DFT results

Within r2SCAN+rVV10, In5Bi3 (Cmmm) is found to have an electrons per atom (filled shells, Bi 6p) of 3.0 and a band centre from the Fermi level (filled shells, Bi 6p) of -2.87 eV. Within r²SCAN, Y3In (Pm-3m) is found to have an electrons per atom (filled shells, Y 4d) of 2.0, a band centre from the Fermi level (filled shells, Y 4d) of -1.20 eV, an electrons per atom (filled shells, In 5s) of 1.2, a band centre from the Fermi level (filled shells, In 5s) of -5.67 eV, an electrons per atom (filled shells, In 5p) of 2.6 and a band centre from the Fermi level (filled shells, In 5p) of -1.67 eV. Within r²SCAN, La6Ge2C (P21/c) is found to have an electrons per atom (filled shells, Ge 4p) of 3.0, a band centre from the Fermi level (filled shells, Ge 4p) of -1.69 eV, an electrons per atom (filled shells, C 2p) of 3.0 and a band centre from the Fermi level (filled shells, C 2p) of -1.99 eV. Within r2SCAN+U, LaCr3Ti4O12 (Im-3) is found to have an electrons per atom (filled shells, La 5d) of 1.1, a band centre from the Fermi level (filled shells, La 5d) of -5.92 eV, an electrons per atom (filled shells, La 4f) of 0.2, a band centre from the Fermi level (filled shells, La 4f) of -4.56 eV, an electrons per atom (filled shells, Cr 3d) of 4.4 and a band centre from the Fermi level (filled shells, Cr 3d) of -2.49 eV.